Calculated properties

HSE06 hybrid DFT predicts that the point defect N_O in zircon-type ZrSiO4 (net magnetization 2 μB (q = +3), 1 μB (q = +2), metastable geometry for q = +2) (remark: one charge is never the lowest (negative U); the same atoms are lower as another defect) has a ΔQ (+3/+2) of 3.36 amu^½ Å and a largest atomic displacement between the +3 and +2 charge states of 0.52 Å.

rev-vdW-DF2//r2SCAN+rVV10 predicts that Ta(NtBu)(NEt2)3 adsorbed on bare rutile TiO2(110) (adsorbed as the whole molecule, 0.65 per square nanometre) (remark: not checked against measurements; depends on the slab's thickness; at best metastable, as a reacted form is lower in r2SCAN+rVV10) has an adsorbate binding energy Eb (more negative = stronger binding) of -1.20 eV.

r2SCAN on r2SCAN+rVV10 geometries gives a surface O atom (bonded to Hf, and to Si of the adsorbate; 0.4 Å above the adsorbate-free surface's top heavy atom) beside reacted SiH(NMe2)3 (split into C4H13N2Si (on Hf and O) and C2H6N (on Hf)) on bare, unpassivated (001) surface of the monoclinic polymorph of HfO2 (adsorbed at an areal density of 0.95/nm²) (remark: the surface is metastable, as it has a lower form; other products may be lower) a Q_Bader of O (ground state) of -1.48 e and a q_Bader(O) with the core hole (hole charge included) of -0.85 e.

r2SCAN+rVV10 gives the band of the wag of BH2 bonded to two Si (one mode per cell) at the reacting site after the step BH3(g) → BH2* + H* (at neighbouring atoms of two dimers in one row (bare Si and bare Si)) on otherwise H-covered Si(001)-2×1 (2.4 nm² cell) (remark: the product may have lower forms) a harmonic vibrational frequency of 831 cm-1 and a harmonic frequency with H replaced by D of 628 cm-1.

r2SCAN on HSE06 geometries gives the point defect S_O in MgO [Fm-3m, No. 225] (charge +3, spin 1/2, about C1 symmetry, nucleus: S with 1 O at 1.69 Å and 6 Mg at 2.20 to 2.74 Å, part of the defect and with the most spin) (remark: this charge is never the stable one) a Voronoi atomic spin population ρ of 0.342 electrons.

r2SCAN on HSE06 geometries predicts that the Zn_Sn-Nb_Sn complex in cassiterite (SnO2) (charge 0, spin 1/2, about Cs symmetry, nucleus: O with 2 Sn at 2.14 to 2.17 Å and 1 Zn at 2.27 Å, with the most spin) (remark: in a test radical the isotropic part was over 25% off the all-electron value) has an isotropic part of the ¹⁷O hyperfine tensor of -95.1 MHz and a ¹⁷O anisotropic hfi parameter (A∥ − a)/2 of -118 MHz.

HSE06 on r2SCAN geometries gives an O atom (neighbours Zn at 1.88 Å (which has 3 O), Zn at 2.01 Å (4 O), Zn at 2.02 Å (4 O), Zn at 2.10 Å (4 O); 2.3 Å from the defect) at an O vacancy with one H 4.0 Å away (charge 0; as H on metal; the missing O was bonded to 4 Zn; the metals nearest to the vacant site are Zn at 1.7 Å, Zn at 1.9 Å, Zn at 2.0 Å, In at 2.5 Å and Zn at 3.2 Å) in amorphous InGaZnO_x (In/Ga/Zn molar ratio 5/1/6) (remark: not checked against measurements; a learned potential made the glass; it may ionize in a larger cell; this form is never the stable one in HSE06) an isotropic hyperfine interaction constant of the ¹⁷O nucleus of -32.4 MHz, a ¹⁷O hyperfine principal value (smallest in magnitude) of -21.4 MHz, an intermediate-magnitude principal value of the ¹⁷O hyperfine tensor of -21.6 MHz and a largest-magnitude principal component of the oxygen-17 hyperfine interaction of -54.2 MHz.

CCSD(T)//ωB97X-D3(BJ) gives the gas-phase dissociative electron attachment e⁻ + TiCp(NH2)2 → Ti(NH2)2⁻ + Cp (remark: not checked against measurements; spin-contaminated) a thermochemical onset at 0 K of 3.97 eV.

r2SCAN+rVV10 predicts that the etch step (*Ge)GeHF2 + HCl(g) → *GeH + GeHClF2(g) (HCl breaking the last Ge-Ge back bond) on H-terminated Ge(111) (one H per surface Ge atom) (1.25 nm² surface cell) has a length of the new germanium–hydrogen bond in the reaction product of 1.54 Å.

HSE06 on r2SCAN geometries predicts that an O atom (of a hydroxyl; neighbours Ga at 1.92 Å (which has 4 O), In at 2.15 Å (6 O); H at 0.989 Å; 0.99 Å from the defect) at an O vacancy holding two H (charge +2; as one H on metal and a hydroxyl; the missing O was bonded to 1 In, 1 Ga and 1 Zn; nearest metals Ga at 1.7 Å, In at 2.3 Å, Zn at 2.4 Å, In at 3.3 Å and Zn at 3.4 Å) in amorphous InGaZnO_x (In/Ga/Zn molar ratio 2/1/2) (remark: such values missed their lab check; a learned potential made the glass; the sign means little, as η is near 1) has a ¹⁷O quadrupolar coupling constant C_Q of 5.11 MHz and an EFG asymmetry parameter η of 0.95.

r2SCAN meta-GGA gives a Zn atom (with a share of the trapped electrons; neighbours O at 1.91, 1.97 and 2.05 Å; nearest metal In at 2.52 Å; 4.36 Å from the defect) at interstitial H (charge -1; as a hydroxyl; nearest metals In at 2.4 Å, In at 2.7 Å, In at 2.7 Å, In at 3.0 Å and Ga at 3.2 Å) in amorphous InGaZnO_x (In/Ga/Zn molar ratio 3/1/1) (remark: such values missed their lab check; a learned potential made the glass; the structure isn't a minimum in HSE06; it may ionize in a larger cell; metals trap two of the electrons, and in HSE06 such forms are almost never as stable as charge +1) a ⁶⁷Zn quadrupole coupling C_Q (eQV_zz/h) of -17.0 MHz and an EFG asymmetry parameter η of 0.47.

r2SCAN meta-GGA gives an O atom (bonded to 1 In and 3 Zn; 3.80 Å from the defect) at interstitial H (charge +1; as a hydroxyl; nearest metals Zn at 2.3 Å, Zn at 2.4 Å, Zn at 2.8 Å, Zn at 2.8 Å and Zn at 2.8 Å) in In-Zn-O in the amorphous phase (In:Zn at. ratio 1:5) (remark: not checked against measurements; a learned potential made the glass; without the cell's charged background, about 0.2 eV higher per unit of positive charge; with the core hole its sign may differ) an initial-state O 1s core-level binding energy shift relative to the O average in the defect-free film of -0.32 eV and an initial-state oxygen 1s core-electron binding energy minus that of the same atom without the defect of 0.02 eV.

HSE06 hybrid DFT predicts that fluorine interstitial close to the amorphous Al2O3/amorphous InGaZn4O7 interface (5.3 Å into the amorphous Al2O3 from interface 1, bonded to 2 Al at charge +1, bonded to 1 Al at charge -1, Fermi level at the VBM of amorphous InGaZn4O7, against F2 molecules) (remark: one site in one model; its depth differs with its charge; not checked against measurements) has a defect formation energy in charge state -1 of 0.33 eV.

r2SCAN meta-GGA gives a Ga atom (bonded to 4 O; 3.70 Å from the defect) at an O vacancy (charge +2; the missing O was bonded to 1 Ga and 3 Zn; nearest metals Ga at 2.2 Å, Zn at 2.7 Å, Zn at 2.8 Å, Zn at 2.8 Å and Zn at 3.1 Å) in Ga-Zn-O in the amorphous phase (Ga:Zn at. ratio 1:1) (remark: not checked against measurements; a learned potential made the glass; includes a lasting rearrangement of the glass; without the cell's charged background, about 0.2 eV higher per unit of positive charge; with the core hole its sign may differ) an initial-state Ga 1s core-level binding energy shift relative to the Ga average in the defect-free film of 0.09 eV and an initial-state gallium 1s core-electron binding energy minus that of the same atom without the defect of -0.33 eV.

binary-encounter-Bethe (BEB) theory on G0W0 levels//ωB97X-D3(BJ) gives gaseous POF3 (name: phosphoryl fluoride) (remark: not checked against measurements) a ⟨σ_ion v⟩ for Maxwellian electrons at kT_e = 2 eV of 2.1e-17 m³/s, a ⟨σ_ion v⟩ for Maxwellian electrons at kT_e = 3 eV of 3.1e-16 m³/s, a ⟨σ_ion v⟩ for Maxwellian electrons at kT_e = 5 eV of 3.5e-15 m³/s and a ⟨σ_ion v⟩ for Maxwellian electrons at kT_e = 10 eV of 2.8e-14 m³/s.

transition-state theory with Eckart tunneling on PW6B95-D3(BJ)//ωB97X-D3(BJ) gives the protonolysis channel of the gas-phase ZrCl4 + (CH3)3CNH2 reaction leading to Zr((CH3)3CNH)Cl3 + HCl (remark: the same calculation in ωB97M-V missed its lab check on rates) a log10 k at 100 °C (high-pressure limit, k in cm³ molecule⁻¹ s⁻¹) of -21.5, a log10 k at 200 °C (high-pressure limit, k in cm³ molecule⁻¹ s⁻¹) of -19.9, a log10 k at 300 °C (high-pressure limit, k in cm³ molecule⁻¹ s⁻¹) of -18.9 and a log10 k at 400 °C (high-pressure limit, k in cm³ molecule⁻¹ s⁻¹) of -18.1.

harmonic transition-state theory on rev-vdW-DF2 gives AlH2Cl* → AlH2* + Cl* on Al/Ru-terminated RuAl(110) (remark: this method missed its lab check on barriers) a log10(kf/s⁻¹) at 200 °C of 1.4, a log10(kf/s⁻¹) at 300 °C of 3.3, a log10(kf/s⁻¹) at 400 °C of 4.7, a common logarithm of the rate constant of the back reaction in s⁻¹ per site, at 300 °C and unit coverages of 10.7 and a log10 of the reactive sticking coefficient at 300 °C of 0.0.

DD-PBE0 on r2SCAN geometries predicts that an extra lanthanum atom in a low-density model of amorphous SiO2 (+1 charge state, average over supercells) (remark: not checked against measurements; the glass is a bond-switching model; a lower path may be missing; charge or spin leaves the guest in some cells) has a diffusion barrier for 10 Å of travel starting at the global-minimum site of 3.26 eV.

ωB97X-D3(BJ) predicts that the gas-phase ligand exchange Cu(dmap)2 + Al(CH3)2Cl → Cu(dmap)Cl + Al(dmap)(CH3)2 (dmap: 1-dimethylamino-2-propoxide) has a Δ‡S at 298 K and 1 bar (doublet PES, referenced to separated reactants) of -210.7 J/(mol K) and a zero-point energy correction to the activation enthalpy from separated reactants (doublet pathway) of 7.8 kJ mol⁻¹.

r2SCAN+rVV10//rev-vdW-DF2 predicts that Al(C2H5)3 adsorbed on Al-terminated θ-CuAl2(001) precovered with 1.1 iPr-amd per nm² (1.83 nm² cell, iPr-amd: N,N'-diisopropylacetamidinate) (remark: the same calculation in rev-vdW-DF2 missed its lab check on clean surfaces; the surface itself rearranges; the layer rearranges into a higher form than its reference, and a lower one may exist) has an adsorption energy ΔE_ads (exothermic negative) of -1.28 eV.

HSE06 ΔSCF gives a Ga atom (bonded to 4 N at 1.92 to 1.93 Å; 1.9 Å from the defect's centre; 1.5 Å into the GaN from the interface at the N face (000-1) of GaN) at an N dangling bond (backed by three Ga) (charge 0; spin moment 1 μB; 1.0 Å into the GaN from the interface at the N face (000-1) of GaN) in a stack of Si3N4/GaN (polar faces) (remark: atoms' shifts narrowly missed their lab check; one small model of the interface; the mean of any spin-split line) a Ga 2p XPS peak shift towards higher binding energy from the mean peak position inside defect-free GaN of 0.28 eV.

ωB97X-D3(BJ) predicts that gaseous LaCl3(CO)⁻ (doublet, anion of: carbonyltrichlorolanthanum) has a maximum Cl–La–Cl valence angle of 115 deg.

r2SCAN+rVV10//rev-vdW-DF2 gives adsorbed Zn(C2H5)2 on Ir(111) bearing 1.9 preadsorbed 1,1,1,5,5,5-hexafluoroacetylacetonate (hfac) groups per nm² (1.61 nm² cell, hfac: hexafluoroacetylacetonate) (remark: the same calculation in rev-vdW-DF2 missed its lab check on clean surfaces) an adsorption energy ΔE_ads (exothermic negative) of -2.59 eV.

TASK predicts that interstitial H near the interface of SiO2 on the polar faces of 4H-SiC (model 3) (1.7 Å into the 4H-SiC from interface 1, the Si face, (0001), of 4H-SiC against SiO2, bonded to 1 C at charge +1, bonded to 3 Si at charge -1) (remark: one site in one model; the same calculation in HSE06 missed its lab check) has a defect effective U parameter centered on charge state 0 of -1.02 eV.

harmonic transition-state theory on r2SCAN+rVV10//rev-vdW-DF2 gives the reaction Co(CH2CHCH2)* → Co(CH2CHCH)* + H* on Co/Si-terminated CoSi2(110) (remark: the same calculation in rev-vdW-DF2 missed its lab check on barriers; the surface itself rearranges) a log10(kf/s⁻¹) at 200 °C of 6.9, a log10(kf/s⁻¹) at 300 °C of 8.0, a log10(kf/s⁻¹) at 400 °C of 8.7 and a common logarithm of the rate constant of the back reaction in s⁻¹ per site, at 300 °C and unit coverages of 7.4.

HSE06 hybrid DFT gives the point defect Rh_i in hexagonal GaN (charge +1, spin 1, about C3v symmetry, nucleus: Ga with 4 N at 1.92 to 2.02 Å and 1 Rh at 2.60 Å, 2.6 Å from the atom with the most spin, mean of 3 alike) (remark: the isotropic part lacks core polarization) an isotropic hf interaction constant a of ⁶⁹Ga of -6.47 MHz and a dipolar hyperfine coupling T(⁶⁹Ga) (A∥ = A_iso + 2T) of -0.47 MHz.

DFT (PBEsol) predicts that N,F-codoped tetragonal Hf0.5Zr0.5O2 (P42/nmc) with anion-site fractions of 3.12% N and 3.12% F (0 GPa, Hf16Zr16O60N2F2 quasirandom supercell, single configuration) (remark: the same calculation in r2SCAN+rVV10 missed its lab check; the tetragonal cell is distorted, and is tetragonal only on average) has a ΔE relative to the polar Pca2_1 phase of 49.4 meV per formula unit.

r2SCAN + T-matrix and Boltzmann transport predicts that Ga on C's site in 3C-SiC [F-43m] (charge +1, 2 unpaired electrons, no free-carrier scattering, 1e20 defects/cm³, 300 K, relaxation-time approximation) (remark: this method missed its lab check on dopants that give free carriers; the defect's scattering is probably a little low; leaves out scattering by the defect's spin or reorientation; may not be converged in the phonon mesh; rough, as its electronic state depends on the k-points) has a frequency below which phonons carry 50% of the heat of 1.9 THz and a phonon MFP Λ at κ_cum/κL = 50% of 2800 nm.

DD-r2SCAN gives the V_Hf-Si_Hf complex in hafnon (HfSiO4) (lowest-energy configuration for each charge state) (remark: the supercell may bias an open shell's anisotropy; not checked against measurements) a slope of the defect formation energy versus biaxial strain in the (001) plane (tensile positive) for charge state 0 of 64 meV/%, a strain sensitivity of the defect formation energy under [100] uniaxial tensile stress, signed minimum over orientations (q = 0) of -21 meV/% and a strain sensitivity of the defect formation energy under [100] uniaxial tensile stress, signed maximum over orientations (q = 0) of 81 meV/%.

optB88-vdW on rev-vdW-DF2 geometries gives an ordered monolayer of the thiol C7H8S (R-SH → RS* + ½ H2, R = benzyl) on bare Ta(110) (5.21 molecules per nm², 2 per cell) (remark: this kind of calculation missed its lab check; such changes were mostly too negative; noisy by about 0.05 eV) a work function shift ΔΦ on coating of -2.09 eV.

RPBE ΔSCF on r2SCAN+rVV10 geometries gives an O atom (bonded to 2 H, and to Co of the surface) of intact adsorbed H2O on bare Co(0001) (coverage 1.19 per nm²) an O 1s binding energy (referenced to the Fermi level, calibrated to one measured line) of 533.22 eV.

r2SCAN+rVV10 gives the reaction Ge-S + HCl → Ge-Cl + H-S of one molecule with one Ge-S bond in amorphous GeS2 (at one 2.34 Å bond picked for a low transition state, with the attacked Ge bonded to 2 S, and the leaving S to 2 Ge at an angle of 83° to the bond) (remark: barely checked against measurements; a learned potential made the glass; probably about 0.2 eV too low, to judge by coupled cluster on molecules) a relative TS energy ΔETS (w.r.t. the gas-phase reactant and guest-free glass) of 0.10 eV and a transition-state energy above the molecule's lowest state beside the bond of 0.19 eV.